When K2PbBiSb (Ima2) is calculated with vdW-DF2, the density of states within about 0.4 eV of the Fermi level is 0.781 states/eV per atom and the energy of mixing from K2PbSb2 and K2PbBi2 in the Ibam structure is 0.755 meV/atom.
When Sc6As2PS3 (#12) is calculated with OFR2, the density of states within about 0.4 eV of the Fermi level is 0.393 states/eV per atom.